Formula & Symmetry & Theory & Result \\
\hline
tetragonal Ag2 Gd1 Ge2 & I4/mmm & r2SCAN meta-GGA & site magnetic moment (max.) 7.12 Bohr magnetons; J_s 0.00 T; absolute spin polarisation at the Fermi level 0.0 %; FM stabilisation energy against the most favourable competing order -7 meV per magnetic atom \\
monoclinic Cu1 Mn1 S2 Tl1 & Cc & r2SCAN meta-GGA & site magnetic moment (max.) 4.03 Bohr magnetons; J_s 0.00 T; FM stabilisation energy against the most favourable competing order -127.4 meV per magnetic atom \\